Computed values

DFT-PBEsol run on NaAlSe2 [C2] finished: bulk modulus = 11 GPa
SevenNet-0+D3(BJ) (machine-learned potential) run on rubidium tellurate (Rb2TeO4) [I-42m] finished: bulk modulus = 18 GPa
PET-MAD-S 1.6 (machine-learned potential) run on VSiC2 [R3m] finished: bulk modulus = 222 GPa
DFT-PBEsol run on Ge7STe6 [R-3m] finished: bulk modulus = 57 GPa
DFT-PBEsol run on V5Mo2 [I4/mmm] finished: bulk modulus = 220 GPa
PET-MAD-S 1.6 (machine-learned potential) run on Ti3Mo5 [Fmmm] finished: bulk modulus = 163 GPa
DFT-PBEsol run on Zr3C2 [R3m] finished: bulk modulus = 146 GPa
PET-OMat-S+D3(BJ) (machine-learned potential) run on AgCdAlTe3 [Cm] finished: bulk modulus = 44 GPa
PET-OMat-S (machine-learned potential) run on B7N4P3 [I-4m2] finished: bulk modulus = 239 GPa
DFT-PBEsol run on PdCu4 [I4/m] finished: bulk modulus = 176 GPa
PET-MAD-S 1.6 (machine-learned potential) run on MgCdSi2P4 [I-4] finished: bulk modulus = 76 GPa
PET-OMAD-S (machine-learned potential) run on SrMgCu2Ge2 [P-3m1] finished: bulk modulus = 66 GPa
DFT-PBEsol run on NaSnH [P21/m] finished: bulk modulus = 21 GPa
DFT-PBEsol run on Fr2Ga2Bi2O [C2/m] finished: bulk modulus = 22 GPa
DFT-PBEsol run on MgRuIrGe [F-43m] finished: bulk modulus = 209 GPa
MACE-MPA-0 (machine-learned potential) run on Pb2WO5 [C2/c] finished: bulk modulus = 75 GPa
PET-MAD-S 1.6 (machine-learned potential) run on InAlAsBi [P2221] finished: bulk modulus = 50 GPa
DFT-HSE06 run on Sc8In2AlGa [Imm2] finished: bulk modulus = 74 GPa
PET-OMat-S (machine-learned potential) run on Cd5ZnTe4Se2 [Cm] finished: bulk modulus = 38 GPa
PET-OMat-S (machine-learned potential) run on WNb2C3 [Amm2] finished: bulk modulus = 308 GPa
DFT-PBEsol run on CaTiNiAs2 [I-4m2] finished: bulk modulus = 74 GPa
DFT-PBEsol run on Ca2AuCu3 [Cm] finished: bulk modulus = 72 GPa
PET-OMat-S (machine-learned potential) run on In2Al3As5 [R3m] finished: bulk modulus = 58 GPa
MACE-MPA-0 (machine-learned potential) run on HfSi6C2Ge5 [R3m] finished: bulk modulus = 85 GPa
DFT-PBEsol run on ZnAg2TiS4 [I-4] finished: bulk modulus = 72 GPa
MACE-MPA-0 (machine-learned potential) run on LaIrSiP [P4/nmm] finished: bulk modulus = 107 GPa
PET-MAD-S 1.6 (machine-learned potential) run on W3VN4 [Pm] finished: bulk modulus = 262 GPa
DFT-HSE06 run on Sr3AsFBr2 [P4/mmm] finished: bulk modulus = 33 GPa
DFT-PBEsol run on K3Al2GaSb3H3 [Cm] finished: bulk modulus = 27 GPa
DFT-HSE06 run on Mg2RuIn2Ga [C2/m] finished: bulk modulus = 83 GPa
PET-MAD-S 1.6 (machine-learned potential) run on sodium hexafluorostannate(IV) (Na2SnF6) [P-31m] finished: bulk modulus = 49 GPa
DFT-HSE06 run on KAu2 [Imma] finished: bulk modulus = 40 GPa